First-principles data

(101)-oriented α-cristobalite SiO₂ with 4.9 × 10¹⁴ surface F atoms/cm², N atom (bonded to 2 H and N) of intact adsorbed N2H4, adsorbed at an areal density of 0.61/nm²; PBEsol ΔSCF on r2SCAN+rVV10 geometries (remark: not checked against measurements); N 1s binding energy shift relative to N bonded to 2 H and N in gas-phase N₂H₄ 1.13 eV
amorphous Si₃N₄ (F: 4.3 nm⁻², NH: 4.3 nm⁻²), N atom (bonded to 2 C and Hf; one of 3 alike) of intact adsorbed Hf(NMe2)4, adsorbed at an areal density of 0.86/nm²; r2SCAN ΔSCF on r2SCAN+rVV10 geometries (remark: not checked against measurements; one small patch, and a learned potential made the glass; the surface is metastable, as it has a lower form); N 1s BE shift from N attached to 2 C and one Hf in TDMAHf vapor -0.10 eV; N 1s BE shift due to initial-state effects, relative to N with bonds to 2 C and Hf in Hf(NMe2)4 vapor 0.79 eV; core-hole screening contribution to the N 1s core-level shift with respect to N bound to 2 C and Hf in gas-phase TDMAH -0.89 eV
Al₀.₂₅Ga₀.₇₅N with Si₃N₄ films on its polar faces, N atom (bonded to 3 Si at 1.74 to 1.79 Å; 3.6 Å from the defect's centre; 3.6 Å into the amorphous Si3N4 from the interface at the metal face (0001) of Al0.25Ga0.75N) at an N vacancy (charge +1; 5.3 Å into the amorphous Si3N4 from the interface at the N face (000-1) of Al0.25Ga0.75N) in a stack; HSE06 ΔSCF (remark: atoms' shifts narrowly missed their lab check; one small model of the interface; includes a wider rearrangement of the stack); change in the same atom's N 1s binding energy on introducing the defect 0.10 eV
Al₀.₂₅Ga₀.₇₅N with SiO₂ films on its polar faces, N atom (bonded to 1 Al at 1.90 Å and 3 Ga at 1.95 to 1.97 Å; 3.9 Å from the defect's centre; 5.9 Å into the Al0.25Ga0.75N from the interface at the N face (000-1) of Al0.25Ga0.75N) at interstitial H (charge -1; 4.5 Å into the Al0.25Ga0.75N from the interface at the N face (000-1) of Al0.25Ga0.75N) in a stack; HSE06 ΔSCF (remark: atoms' shifts narrowly missed their lab check; one small model of the interface); N 1s BE shift (reference: mean line position inside defect-free Al₀.₂₅Ga₀.₇₅N) -0.30 eV
AlN(10-10) with coadsorbed NH₂ and H, one on each first-layer Al and N atom, respectively, N atom (in C3H10AlN2O; bonded to 2 H and N; accepting 2 H bonds from N) of the adsorbed product of the step N-AlMe(OiPr)* + N2H4 → N-Al(OiPr)(NHNH2)* + CH4 (earlier: AlMe2(OiPr) monomer binds at N-H and loses Me as CH4), adsorbed at an areal density of 1.08/nm²; PBEsol ΔSCF on r2SCAN+rVV10 geometries (remark: not checked against measurements; the product may have lower forms); N 1s binding energy shift relative to N bonded to 2 H and N in gas-phase N₂H₄ -1.60 eV
germanium (100) surface (2×1) whose dimers each carry one hydrogen atom and one OH group, with all the groups on the same side of the row, N atom (in F2N; bonded to 2 F, and to Ge of the surface) of reacted NF3 (split into F2N (on Ge) and F (on Ge)), adsorbed at an areal density of 0.78/nm²; r2SCAN ΔSCF on r2SCAN+rVV10 geometries (remark: not checked against measurements; other products may be lower; less sure, as electrons probably drifted into a level that the hole pulls down); N 1s binding energy shift relative to N bonded to 3 F in gas-phase NF₃ -7.36 eV; screening term in ΔEB(N 1s) relative to N bound to 3 F in NF₃(g) -3.84 eV
Si3N4 on the polar faces of GaN, N atom (bonded to 1 Si at 1.94 Å and 3 Ga at 1.98 to 2.12 Å; 1.9 Å from the defect's centre; 0.6 Å into the GaN from the interface at the N face (000-1) of GaN) at a Si dangling bond (backed by three N) (charge +1; 0.6 Å into the amorphous Si3N4 from the interface at the N face (000-1) of GaN) in a stack; r2SCAN ΔSCF on HSE06 geometries (remark: atoms' shifts narrowly missed their lab check; one small model of the interface); N 1s BE shift (reference: mean line position inside defect-free GaN) 0.91 eV